the gas-phase reaction Si(CH3)3(OCH3) + cyclo[NHSiH2NHSiH2] → Si(CH3)3(cyclo[NSiH2NHSiH2]) + CH3OH, second reactant: a molecular model of a silazane ring of two Si; surface modeled: silicon nitride / transition-state theory with Eckart tunneling on r²SCAN-D4//ωB97X-D3(BJ) (remark: not checked against measurements; a structure keeps a stray imaginary mode) / log10 of the rate constant in cm³ molecule⁻¹ s⁻¹ (100 °C, high-pressure limit): -35.6 / log10 of the rate constant in cm³ molecule⁻¹ s⁻¹ (200 °C, high-pressure limit): -31.4 / log10 of the rate constant in cm³ molecule⁻¹ s⁻¹ (300 °C, high-pressure limit): -28.6 / log10 of the rate constant in cm³ molecule⁻¹ s⁻¹ (400 °C, high-pressure limit): -26.7
the gas-phase addition MoO2Cl2 + CH3OH → MoO(CH3O)(OH)Cl2 / transition-state theory with Eckart tunneling on PBE0-D3(BJ)//ωB97X-D3(BJ) (remark: not checked against measurements; may be far slower at low pressure) / log10 of the rate constant in cm³ molecule⁻¹ s⁻¹ (100 °C, high-pressure limit): -22.4 / log10 of the rate constant in cm³ molecule⁻¹ s⁻¹ (200 °C, high-pressure limit): -20.9 / log10 of the rate constant in cm³ molecule⁻¹ s⁻¹ (300 °C, high-pressure limit): -19.8 / log10 of the rate constant in cm³ molecule⁻¹ s⁻¹ (400 °C, high-pressure limit): -18.9